Simulation summary

r²SCAN run on Ni₂Co₄Fe₃Si₃ in P3̄m1 (remark: doubtful: the average over energy may be far from the value at the Fermi level itself, and can even change the other way) finished: mean density of states in a window of roughly ±0.4 eV centred on E_F = 0.506 states/eV per atom
PBEsol run on ErCsSe₄ in P4/nbm (remark: not the ground state) finished: mean density of states in a window of roughly ±0.4 eV centred on E_F = 0.892 states/eV per atom, spin polarization P close to the Fermi level = -79.54 %, largest on-site spin moment = 2.640 μB
PBEsol run on TiCrCP in Pm finished: mean density of states in a window of roughly ±0.4 eV centred on E_F = 0.664 states/eV per atom
rSCAN run on AgInO in Cmme finished: mean density of states in a window of roughly ±0.4 eV centred on E_F = 0.132 states/eV per atom
PBE+D3(BJ) run on GaB₇N₇P in Imm2 finished: mean density of states in a window of roughly ±0.4 eV centred on E_F = 0.064 states/eV per atom
optB88-vdW run on ordered Co₂Si₀.₂₅Ge₀.₇₅ in P6̄m2 (remark: doubtful: the average over energy may be far from the value at the Fermi level itself, and can even change the other way) finished: mean density of states in a window of roughly ±0.4 eV centred on E_F = 1.218 states/eV per atom
LDA run on Fe in I4/mmm, +1.6% uniaxial strain along [100], other dimensions held finished: mean density of states in a window of roughly ±0.4 eV centred on E_F = 1.340 states/eV per atom, largest on-site spin moment = 1.451 μB, E_strain = 5.388 meV/atom, stress along the uniaxial loading direction (positive for tension) = 9.421 GPa [expt.: unstrained Fe (γ (fcc)): ordered moment 0.7 μB (for Fe, precipitates in fcc copper, 1.5-4.6 K, neutron diffraction)]
r²SCAN run on YTaAg2Cu8 in R3m finished: mean density of states in a window of roughly ±0.4 eV centred on E_F = 0.412 states/eV per atom